Computed values

Formula; Symmetry; Case; Method; Remark; Result
TaMo; Fd-3m; -; r²SCAN-L; -; "density of states N(E) averaged over approximately E_F ± 0.2 eV 0.747 states/eV per atom; mean carrier speed at the Fermi energy 6.422 10⁵ m/s"
trigonal BaSi2; -; ε_biax = +1.5% in the (10-10) plane; LDA; -; "density of states N(E) averaged over approximately E_F ± 0.2 eV 0.362 states/eV per atom; mean carrier speed at the Fermi energy 5.936 10⁵ m/s; strain energy 3.768 meV/atom; mean in-plane stress (negative in compression) 1.475 GPa"
Ti3Mo5; Im-3m; -; vdW-DF3-opt1; -; density of states N(E) averaged over approximately E_F ± 0.2 eV 1.303 states/eV per atom
Ca2Al2In; Immm; using the Ca2Zn2In cell parameters; r2SCAN; -; "density of states N(E) averaged over approximately E_F ± 0.2 eV 0.579 states/eV per atom; ħω_p (directional average) 4.929 eV; direction-averaged ρλ 14.21 10⁻¹⁶ Ω m²"
Ga2Al3N3P2; R3m; -; HSE06; -; density of states N(E) averaged over approximately E_F ± 0.2 eV 0.029 states/eV per atom
IrAl; Pm; on the lattice of AgAl; PBEsol; doubtful: the average over energy may be far from the value at the Fermi level itself, and can even change the other way; density of states N(E) averaged over approximately E_F ± 0.2 eV 0.401 states/eV per atom
ordered Ta0.5Nb0.5W; C2/m; -; PBEsol; -; "density of states N(E) averaged over approximately E_F ± 0.2 eV 0.727 states/eV per atom; mean carrier speed at the Fermi energy 6.367 10⁵ m/s; Hill shear modulus 84.95 GPa; isotropic Young's modulus in the Voigt–Reuss–Hill (VRH) scheme 229.6 GPa; ħω_p (directional average) 7.938 eV; direction-averaged ρλ 6.639 10⁻¹⁶ Ω m²"
TaVSn; Imma; using the TaVGa cell parameters; PBEsol; -; density of states N(E) averaged over approximately E_F ± 0.2 eV 0.720 states/eV per atom
CoCu2; P-62m; -; AM05; -; "density of states N(E) averaged over approximately E_F ± 0.2 eV 1.351 states/eV per atom; spin polarization near the Fermi level -72.81 %; maximum spin magnetic moment on a single atom 1.538 μB"
Ca2PdPt; Fm-3m; -; PBEsol; -; "density of states N(E) averaged over approximately E_F ± 0.2 eV 0.245 states/eV per atom; ħω_p (directional average) 3.545 eV; direction-averaged ρλ 27.05 10⁻¹⁶ Ω m²"
EuPdGe3; I4mm; -; PBEsol+U+SOC; doubtful; density of states N(E) averaged over approximately E_F ± 0.2 eV 0.346 states/eV per atom
In2Se; P-3m1; ε_biax = -1.5% in the (11-20) plane; PBEsol; -; "density of states N(E) averaged over approximately E_F ± 0.2 eV 0.314 states/eV per atom; mean carrier speed at the Fermi energy 9.112 10⁵ m/s; strain energy 2.930 meV/atom; mean in-plane stress (negative in compression) -1.208 GPa"
Ga2N; R-3m; -; r2SCAN; -; density of states N(E) averaged over approximately E_F ± 0.2 eV 0.179 states/eV per atom
AuPd2Sn; I-4m2; using the AuAg2Sn cell parameters; PBEsol; -; "density of states N(E) averaged over approximately E_F ± 0.2 eV 0.554 states/eV per atom; mean carrier speed at the Fermi energy 6.794 10⁵ m/s; ħω_p (directional average) 6.348 eV; free-carrier plasma energy in the ab plane 6.273 eV; unscreened plasma frequency along c 6.496 eV; direction-averaged ρλ 9.030 10⁻¹⁶ Ω m²"
Y2Pd4AlGa3; Amm2; -; optB86b-vdW; -; density of states N(E) averaged over approximately E_F ± 0.2 eV 0.677 states/eV per atom
TiNb5; Cmmm; at 7.5 GPa; HSE06; -; density of states N(E) averaged over approximately E_F ± 0.2 eV 1.067 states/eV per atom
Ge3C; R-3m; +0.8% biaxial strain in the (0001) plane; HISS; -; "density of states N(E) averaged over approximately E_F ± 0.2 eV 0.046 states/eV per atom; strain energy 1.691 meV/atom; mean in-plane stress (negative in compression) 1.986 GPa"
CdNiOS; P4/nmm; -; PBEsol+SOC; -; density of states N(E) averaged over approximately E_F ± 0.2 eV 0.506 states/eV per atom
Sn2Pb3Si3; Cmm2; ε_biax = +1% in the (001) plane; PBEsol+D3(BJ); -; density of states N(E) averaged over approximately E_F ± 0.2 eV 0.165 states/eV per atom
In4BiSb2Se; I-42m; under biaxial strain of +2% in the (100) plane, other dimensions fixed; HSE06; -; "density of states N(E) averaged over approximately E_F ± 0.2 eV 0.236 states/eV per atom; strain energy 7.061 meV/atom; mean in-plane stress (negative in compression) 1.510 GPa"
ordered InAs0.2Sb0.8; R3m; -; mTASK; -; density of states N(E) averaged over approximately E_F ± 0.2 eV 0.023 states/eV per atom
MgHf2Pt2; Immm; -; PBEsol; -; "density of states N(E) averaged over approximately E_F ± 0.2 eV 0.738 states/eV per atom; Hill shear modulus 53.81 GPa; isotropic Young's modulus in the Voigt–Reuss–Hill (VRH) scheme 145.1 GPa; ħω_p (directional average) 4.349 eV; direction-averaged ρλ 13.37 10⁻¹⁶ Ω m²; Poisson's ratio ν_H in the Hill approximation 0.348"
Co2NiAl; P4/mmm; -; PBEsol; -; "density of states N(E) averaged over approximately E_F ± 0.2 eV 1.232 states/eV per atom; mean carrier speed at the Fermi energy 1.844 10⁵ m/s; spin polarization near the Fermi level -72.42 %; maximum spin magnetic moment on a single atom 1.297 μB"
Ru2Pt3; R-3m; ε_biax = +2.4% in the (0001) plane; BEEF-vdW; -; "density of states N(E) averaged over approximately E_F ± 0.2 eV 1.255 states/eV per atom; strain energy 25.47 meV/atom; mean in-plane stress (negative in compression) 10.51 GPa"
Cr2MoVN4; P3m1; -; HSE06; -; density of states N(E) averaged over approximately E_F ± 0.2 eV 0.327 states/eV per atom
TiPd4; I4/m; -; HSE06; -; density of states N(E) averaged over approximately E_F ± 0.2 eV 0.729 states/eV per atom
Nb4AuZnC2; P-6m2; using the Nb4AuAlC2 cell parameters; optB88-vdW; -; density of states N(E) averaged over approximately E_F ± 0.2 eV 0.520 states/eV per atom
CoCuPd8; Cmmm; at 9 GPa; PBEsol+SOC; -; "density of states N(E) averaged over approximately E_F ± 0.2 eV 1.538 states/eV per atom; maximum spin magnetic moment on a single atom 2.058 μB; maximum on-site orbital magnetic moment (absolute value) 0.147 μB"
ZrNi4In; F-43m; -; HSE12+SOC; -; density of states N(E) averaged over approximately E_F ± 0.2 eV 0.507 states/eV per atom
Pt3Ag; I4/mmm; -; PBEsol; -; "density of states N(E) averaged over approximately E_F ± 0.2 eV 1.294 states/eV per atom; mean carrier speed at the Fermi energy 2.850 10⁵ m/s; ħω_p (directional average) 5.277 eV; free-carrier plasma energy in the ab plane 5.562 eV; direction-averaged ρλ 7.173 10⁻¹⁶ Ω m²; ρλ perpendicular to the c-axis 6.569 10⁻¹⁶ Ω m²"
HfTiZnIn; P4mm; ε_biax = -1.2% in the (001) plane; MS-B86bl; -; "density of states N(E) averaged over approximately E_F ± 0.2 eV 0.944 states/eV per atom; mean carrier speed at the Fermi energy 2.851 10⁵ m/s; strain energy 1.646 meV/atom; mean in-plane stress (negative in compression) -1.655 GPa"
MgAgAl4; C2/m; ε_biax = +1.6% in the (001) plane; HSE06; -; "density of states N(E) averaged over approximately E_F ± 0.2 eV 0.283 states/eV per atom; mean in-plane stress (negative in compression) 1.523 GPa"